Crystal  Case  Functional  Remark  Shortest nonbonded N···Ge distance between adsorbate N and surface Ge [Å]
BuNH2 adsorbed on Si0.5Ge0.5(100)-(2×1), with one H on each dimer atom  coverage 0.82 per nm², intact  r2SCAN+rVV10  one random arrangement of the alloy  3.49